Calculations on F as an interstitial at the interface of C54-TiSi2(311) on Si(111) (1.3×10¹⁴ per cm²) with DFT (r2SCAN) (remark: another sort of site lies lower; the contact is strongly strained; an idealized interface; this method failed its lab check) yield a segregation energy (from the interior of Si) of -1.37 eV, a segregation energy (from the interior of C54-TiSi2) of -2.09 eV and a partition energy (inside C54-TiSi2 less inside Si) of 0.72 eV.
Calculations on amorphous Hf0.9Tm0.1O1.95 on 4H-SiC with DFT (r2SCAN) (remark: a learned potential made the glass) yield an insulator density of 8.942 g/cm³ and an insulator's optical permittivity of 4.026.
Calculations on TiZn3 on GaSb(001) with r2SCAN with HSE06 band edges (remark: this method failed its lab check) yield an electron barrier of 0.38 eV and a hole barrier of 0.16 eV.
With r2SCAN+rVV10, we obtain for body-centered cubic Ra (110) on a zinc-blende AgI (110) substrate a shortest distance across of 3.26 Å and an interface dipole of -2.18 eV.
Calculations on a fcc Cu (100) contact on cubic ZnSe (100) with r2SCAN+rVV10 with HSE06 band edges (remark: this method failed a lab check: a barrier's change between two metals on one substrate) yield an electron barrier of 1.45 eV and a hole barrier of 0.90 eV. Experiment gives Cu on ZnSe a Schottky barrier for electrons of 1.1 eV (300 K, n-type; average where reported values spread).
With r2SCAN+rVV10 with HSE06 band edges, we obtain for a cubic RuAl (100) contact on trigonal Te (10$\bar{1}$0) (remark: this method failed a lab check: a barrier's change between two metals on one substrate) an electron barrier of 0.54 eV and a hole barrier of -0.13 eV.
Calculations on hexagonal C (0001) on a rhombohedral NiBr$_2$ (0001) substrate with r2SCAN+rVV10 (remark: this method failed a lab check: work of separation) yield a work of separation of 0.31 J/m².
With r2SCAN+rVV10 with HSE06 band edges, we obtain for P-6m2 TaN(10-11) on Pnma MoO3(100) (remark: this method failed a lab check: a barrier's change between two metals on one substrate) an electron barrier of 0.19 eV and a hole barrier of 3.01 eV.